{"compound": "RbCdRhF6", "space_group": "Imma", "method": "DFT (r2SCAN)", "heat of formation [eV atom⁻¹]": -2.31}
{"compound": "Ca2Pd6B", "space_group": "P4/mmm", "method": "DFT (r2SCAN)", "heat of formation [eV atom⁻¹]": -0.64}
{"compound": "KEuZnS3", "space_group": "Cmcm", "method": "r2SCAN+rVV10", "heat of formation [eV atom⁻¹]": -1.55}
{"compound": "ScRhAu4", "space_group": "C2/m", "method": "DFT (r2SCAN)", "heat of formation [eV atom⁻¹]": -0.41}
{"compound": "GaAlSb2", "space_group": "I-42d", "method": "r2SCAN+rVV10", "heat of formation [eV atom⁻¹]": -0.22}
{"compound": "Cs2SrVCl6", "space_group": "Fm-3m", "method": "r2SCAN+U+rVV10", "heat of formation [eV atom⁻¹]": -2.29}
{"compound": "KCuCl2", "space_group": "R-3m", "method": "r2SCAN+rVV10", "heat of formation [eV atom⁻¹]": -1.36}
{"compound": "SrCaGe4", "space_group": "Immm", "method": "DFT (r2SCAN)", "heat of formation [eV atom⁻¹]": -0.46}
{"compound": "MgSc2TaN4", "space_group": "P2/m", "method": "DFT (r2SCAN)", "heat of formation [eV atom⁻¹]": -1.76}
{"compound": "C2I2F4", "space_group": "P21/c", "method": "r2SCAN+rVV10", "heat of formation [eV atom⁻¹]": -1.01}
{"compound": "CsGaHfCl6", "space_group": "P-31c", "method": "r2SCAN+rVV10", "heat of formation [eV atom⁻¹]": -1.93}
{"compound": "Sc2ZrTiP4", "space_group": "P2/m", "method": "DFT (r2SCAN)", "heat of formation [eV atom⁻¹]": -1.53}